Simulation summary

At the r2SCAN meta-GGA level, an extra Cu atom in borosilicate glass with four B to 15 Si (charge +2, mean over cells' lowest sites) (remark: this method missed its lab check; the glass is a bond-switching model) shows a distance from Cu to its nearest neighbor of 1.92 Å.
At the RPBE level, Cu on Co's site at the prismatic ⟨a⟩ edge dislocation in Co (space group P63/mmc) (Burgers vector 1/3⟨11-20⟩, line along [0001], glide plane (1-100), one defect per 8.2 Å of line) shows a distance between Cu and its closest neighboring atom at the core of 2.47 Å, a Löwdin atomic charge of Cu at the dislocation core of 0.36 e, a Hirshfeld moment on the Cu atom at the dislocation core of 0.06 Bohr magnetons, a distance from the dislocation core center to the most stable site of 1.3 Å and an excess Voronoi volume of its most stable site in the clean dislocation core of 18.3 %.